{"formula": "TaAs", "sg": "I41md", "xc": "PBEsol on rescaled r2SCAN geometries", "remark": "not checked against measurements", "bulk Sharvin conductance per unit area in the [110] direction at 300 K [×10¹⁵ S/m²]": 0.0438}
{"formula": "amorphous SiO2 surface with an OH density of 4.1 nm⁻²", "case": "reaction O-H* + HfCpCl3 → O-Hf(C5H5)Cl2* + HCl (HfCpCl3 = trichloro(cyclopentadienyl)hafnium) at a full inhibitor layer of acetic acid (bound by AcOH + OH* → C2H3O2* + H2O; 3.4 per nm²), slab cell with a surface area of 1.45 nm²", "xc": "HSE06-D3(BJ)//r2SCAN+rVV10", "remark": "not checked against measurements; one patch of a glass that a learned potential made; the separated products may be too high; the slab has a lower form", "reaction energy from the separated reactants to the separated products [eV]": 0.32}
{"formula": "the aqueous cleavage of the Sn-O bond of Sn(OH)3-OSn(OH)3 (a cluster model of SnO2) by HF2⁻", "case": "1 further explicit water, etchant at 1 mol/L, a path on which the metal first binds the new group", "xc": "PBE0-D3(BJ)/SMD//B3LYP-D4", "remark": "this method missed its lab check; includes the metal's uptake of water; the metal may hold too few waters; with so few waters the separated reactants lie too high, so the etchant seems too reactive; forms with a further bridge, which can be much lower, were left out", "ΔG(separated reactants → reactant complex) at 25 °C [kJ mol⁻¹]": -23.6, "free energy of the Sn–F bond-forming transition state TS1 relative to the isolated reactants at 25 °C [kJ mol⁻¹]": -12.8, "Gibbs energy change at 25 °C from the separated reactants to the first intermediate (bond uncleaved, metal bearing a new group other than water) [kJ mol⁻¹]": -47.0, "Gibbs free energy of the second transition state (H transfer) relative to the separated reactants at 25 °C [kJ mol⁻¹]": -40.2, "Gibbs free energy change at 25 °C from the separated reactants to the second intermediate, with the bond intact and a new non-water ligand on the metal center [kJ mol⁻¹]": -63.2, "relative Gibbs energy of TS3 at 25 °C (Sn-F bond formation and H transfer, separated reactants = 0) [kJ mol⁻¹]": -45.0}
{"formula": "gaseous WOS", "case": "name: oxosulfidotungsten", "xc": "ωB97M-V without VV10//ωB97X-D3(BJ)", "remark": "not checked against measurements; a ground state's spin is unsure; spin-contaminated", "mean static electronic polarizability volume α′ [Å³]": 11.4}
{"formula": "reorganized amorphous HfO2 surface with fluorine after HF adsorption to a coverage of 3.3 nm⁻²", "case": "removal of one surface atom as HfF4(g), A = 1.20 nm² per surface cell", "xc": "rev-vdW-DF2//r2SCAN+rVV10", "remark": "not checked against measurements; a rebuilt layer, which a real surface needn't reach; an upper bound; one patch of a glass that a learned potential made", "removal energy of the most easily removed site found, with surface species providing any ligands [eV]": 3.49}
{"formula": "reaction Si(OH)F2-SiH3 + OH⁻ (Si-Si cleavage, aqueous, Si cluster model)", "case": "3 additional explicit water molecules, 1 M etchant, associative pathway, not the lowest path found", "xc": "r2SCAN-D4/SMD//B3LYP-D4", "remark": "this method missed its lab check", "free energy of activation ΔG_act (25 °C, max. rise from reactants or any prior minimum) [kJ mol⁻¹]": 49.9}
{"formula": "a random fcc Cu0.5Pt0.5 alloy", "xc": "r²SCAN", "a-axis lattice parameter [Å]": 3.786, "mean d(Cu-Cu) [Å]": 2.645, "average Cu-Pt bond length [Å]": 2.670, "mean d(Pt-Pt) [Å]": 2.728}
{"formula": "fluorinated β-Ga2O3(010), with 11.6 F per nm²", "case": "ligand transfer F* + BCl3 → Cl* + BFCl2, which hands Cl to a top Ga atom (originally bonded to 3 F and 2 O; already with 1 Cl in place of as many F), 1.37 nm² cell", "xc": "RPBE//r2SCAN+rVV10", "remark": "not checked against measurements; the ligand ends on another atom; the surface is metastable, as it has a lower form", "reaction energy from the separated reactants to the separated products [eV]": -0.73}
{"formula": "gas-phase electron–RuHCl2 collision process yielding the RuHCl⁺ fragment ion, a neutral Cl atom and 2 free electrons", "xc": "CCSD(T)//ωB97X-D3(BJ)", "remark": "not checked against measurements", "thermochemical threshold E_th(0 K) [eV]": 12.31}
{"formula": "the reaction AlF* → Al* + F* on Al/Ni-terminated NiAl(110)", "xc": "rev-vdW-DF2", "d_TS(Al-F), breaking bond [Å]": 2.58, "imaginary frequency of the transition state (magnitude, rigid slab) [cm⁻¹]": 95, "net Bader charge of the adsorbate at the transition state [e]": -0.11, "zero-point energy correction to the forward activation energy [eV]": -0.03}
{"formula": "Ge", "sg": "Fd-3m", "case": "slip by 1/2[110] on (001), between atomic planes 1.42 Å apart", "xc": "LDA on r2SCAN geometries", "remark": "not checked against measurements", "unstable SFE with out-of-plane relaxation only [mJ/m²]": 1758}
{"formula": "strontium palladium arsenide SrPdAs", "sg": "P6_3/mmc", "case": "r2SCAN lattice parameters and atomic positions", "xc": "r²SCAN", "Fermi velocity averaged over the Fermi surface [×10⁵ m/s]": 7.32}
{"formula": "amorphous In-Zn oxide (In:Zn = 5:1)", "case": "O atom (bonded to 3 In and 1 Zn at 2.04 to 2.24 Å), defect-free, quenched sample 1", "xc": "r2SCAN with semicore states", "remark": "such values missed their lab check; a learned potential made the glass", "¹⁷O C_Q [MHz]": -2.72}
{"formula": "antipolar orthorhombic (Pbca) HfO2 with Dy on 6.25% of the cation sites and compensating vacancies on 1.56% of the O sites", "case": "stress-free, one quasi-random Hf30Dy2O63 cell", "xc": "HSE06 on r2SCAN+rVV10 geometries", "remark": "not checked against measurements", "relative energy with respect to the ferroelectric Pca2_1 phase [meV per formula unit]": -9.8}
{"formula": "NiSi2", "sg": "Fm-3m", "case": "free-standing 0.31 nm thick (111) film, 3 atomic layers, both faces Si-terminated and cut 0.78 Å above the next Ni layer, 300 K, current along [10-1]", "xc": "PBEsol on rescaled r2SCAN geometries", "remark": "not checked against measurements", "conductance per unit width in the ballistic limit (Fermi energy shifted by -0.2 eV) [G₀/nm]": 3.01, "conductance per unit width in the ballistic limit (Fermi energy shifted by -0.1 eV) [G₀/nm]": 3.74, "conductance per unit width in the ballistic limit (Fermi energy shifted by +0.1 eV) [G₀/nm]": 4.38, "conductance per unit width in the ballistic limit (Fermi energy shifted by +0.2 eV) [G₀/nm]": 4.51}
{"formula": "baddeleyite (zirconia)", "case": "point defect Hg_Zr, total magnetic moment 0 μB for q = 0 and 1 μB for q = -1, metastable configuration at q = 0", "xc": "HSE06", "remark": "a lower electronic state was found; one charge is never the lowest (negative U); the host also self-traps holes; such barriers missed their lab check, and real ones can be far lower", "hole capture barrier E_b (classical, CCD, initial charge state q = -1) [eV]": 0.00, "Marcus activation energy for hole capture by the defect in charge state -1 [eV]": 0.01}
{"formula": "CH(a) → C(a) + H(a) over the Al/Co-terminated CoAl(110) facet", "xc": "RPBE//rev-vdW-DF2", "remark": "not checked against measurements", "reaction energy at infinite separation of the adsorbed species [eV]": 0.16}
{"formula": "Hf-Rh-In compound Hf5Rh2In4", "sg": "Pbam", "case": "after r2SCAN structural relaxation, unit cell with c < a < b", "xc": "PBEsol", "Fermi velocity averaged over the Fermi surface [×10⁵ m/s]": 4.63}
{"formula": "Cu(111) (clean surface)", "case": "CF3C2H4SH adsorbed, slab cell with a surface area of 0.88 nm²", "xc": "RPBE//r2SCAN+rVV10", "remark": "not checked against measurements", "molecular adsorption energy (negative if bound) [eV]": 0.20}
{"formula": "isolated neutral Cd–Re diatomic system", "case": "lowest-lying state found, central collision (b = 0), energy in the centre-of-mass frame", "xc": "scalar-relativistic PBE0", "remark": "not checked against measurements; lacks spin-orbit coupling, which matters here", "r_min(E = 1 eV) [Å]": 2.366, "r_min(E = 3 eV) [Å]": 2.115, "r_min(E = 10 eV) [Å]": 1.817, "r_min(E = 30 eV) [Å]": 1.534, "r_min(E = 100 eV) [Å]": 1.226}
{"formula": "adsorbate-free Au(111) surface", "case": "ordered monolayer of the phosphonic acid C6H7O3P (R-PO(OH)2 → RPO3H* + ½ H2, R = phenyl)", "xc": "rev-vdW-DF2", "remark": "not checked against measurements; without the herringbone reconstruction; a small difference, which magnifies errors", "reaction energy ΔE_r per molecule inserted into the monolayer (from 3.43 to 3.92 molecules/nm², negative if downhill) [eV]": -1.3, "reaction energy ΔE_r per molecule inserted into the monolayer (from 3.92 to 4.58 molecules/nm², negative if downhill) [eV]": -1.7}
{"formula": "bond cleavage in gaseous GeO(OH)2⁻ yielding Ge(OH)2⁻ and a neutral O atom", "xc": "ωB97M-V//ωB97X-D3(BJ)", "remark": "not checked against measurements", "E_diss at 0 K [eV]": 4.77}
{"formula": "gas-phase reaction SiH2Cl2 → SiCl2 + H2", "xc": "ωB97M(2)//PBE0-D3(BJ)", "ΔH_rxn at 298 K [kJ mol⁻¹]": 147.3}
{"formula": "interstitial H near the interface of SiO2 on Si(001) (model 2)", "case": "0.1 Å into the Si from interface 2, bonded to 2 Si at charge +1, bonded to 1 Si at charge -1, Fermi level at the VBM of Si, against H2 molecules", "xc": "r²SCAN", "remark": "one site in one model; its depth differs with its charge; not checked against measurements", "ΔE_f, charge state -1 [eV]": 1.72}
{"formula": "solid Ga2(C12H18N2O2)(Me)4 (C12H18N2O2 has SMILES CC([O-])=CC(C)=NCCN=C(C)C=C(C)[O-])", "case": "molecular crystal (hypothetical), prototype: Al analogue, space group: P-1, f.u. per primitive cell: 1", "xc": "r2SCAN-D4//rev-vdW-DF2", "remark": "the same calculation in rev-vdW-DF2 missed its lab check on differences between like compounds; melting and decomposition are ignored; this method overstates metal-organics' vapor pressures, on average over tenfold", "log10 of the vapor pressure in Pa at 25 °C": -5.6, "log10 of the vapor pressure in Pa at 125 °C": 0.5, "log10 of the vapor pressure in Pa at 175 °C": 2.5, "log10 of the vapor pressure in Pa at 225 °C": 4.1, "temperature giving 1 Torr saturation vapor pressure over the solid [K]": 437}
{"formula": "ligand redistribution WOCl4(g) + SiH2Cl2(g) → WH(O)Cl3(g) + SiHCl3(g)", "xc": "transition-state theory with Eckart tunneling on ωB97M-V//ωB97X-D3(BJ)", "remark": "not checked against measurements", "high-pressure-limit log₁₀(reaction efficiency per collision) at 100 °C": -16.2, "high-pressure-limit log₁₀(reaction efficiency per collision) at 200 °C": -14.0, "high-pressure-limit log₁₀(reaction efficiency per collision) at 300 °C": -12.6, "high-pressure-limit log₁₀(reaction efficiency per collision) at 400 °C": -11.6}
{"formula": "gaseous ZnCl(hmds)", "case": "name: (bis(trimethylsilyl)amido)chlorozinc", "xc": "binary-encounter-Bethe (BEB) theory on Hartree-Fock orbitals with an ωB97M-V threshold", "remark": "not checked against measurements", "maximum total electron-impact ionization cross section [Å²]": 30.2, "peak position of the electron-impact ionization cross section [eV]": 74}
{"formula": "InGaZnO4 quenched into the amorphous state at 270 K ps⁻¹", "case": "H atom (neighbours Zn at 1.67 Å (which has 4 O), Zn at 1.71 Å (4 O); nearest O at 2.46 and 2.60 Å) at interstitial H (charge -1; as H on metal; nearest metals Zn at 1.7 Å, Zn at 1.7 Å, Zn at 2.4 Å, Zn at 2.5 Å and Zn at 3.0 Å)", "xc": "r²SCAN", "remark": "such values missed their lab check, which had only other elements; a learned potential made the glass; usually not the lowest form at this charge; the sign means little, as η is near 1", "²H quadrupole coupling constant C_Q [MHz]": -0.036, "electric-field-gradient (EFG) asymmetry η": 0.92}
{"formula": "aqueous reaction CH3C(O)OOH + H15FOSi10 (SMILES O[Si]1(F)[SiH]2[SiH2][SiH]3[SiH2][SiH]([SiH2]2)[SiH2][SiH]1[SiH2]3) → CH3COOH + H15FO2Si10 (SMILES O[Si]1(F)O[SiH]2[SiH2][SiH]3[SiH2][SiH]([SiH2]2)[SiH2][SiH]1[SiH2]3)", "case": "solutes in molecular (undissociated) form, 1 M in pure water, implicit solvation only", "xc": "ωB97M-V/C-PCM//B3LYP-D4", "remark": "checked against only a few measurements", "Δ_rG(25 °C) [kJ mol⁻¹]": -520.4}
{"formula": "zinc-blende InP", "sg": "F-43m", "case": "Ge on P's site", "xc": "DD-RSH-CAM", "d_min(Ge–In), q = +1 [Å]": 2.61, "magnitude of the Ge displacement from its lattice site for defect charge +1 [Å]": 0.04, "d_min(Ge–In), q = 0 [Å]": 2.57, "magnitude of the Ge displacement from its lattice site for defect charge 0 [Å]": 0.04, "d_min(Ge–In), q = -1 [Å]": 2.55, "magnitude of the Ge displacement from its lattice site for defect charge -1 [Å]": 0.02}
{"formula": "gas-phase reaction Ga(NEtMe) → GaH + MeN=CHMe", "xc": "PBE0-D3(BJ)", "remark": "not checked against measurements", "ΔH_rxn at 298 K [kJ mol⁻¹]": 165.0, "ΔS of reaction at T = 298 K and p = 1 bar [J/(mol K)]": 145}
{"formula": "Al(C2H5)3F(a) → Al(C2H5)2F(a) + C2H5(a) at the Al-terminated Al3Ti(110) surface", "xc": "RPBE//rev-vdW-DF2", "remark": "this method puts whole depositions too far uphill", "reaction energy at infinite separation of the adsorbed species [eV]": -0.12}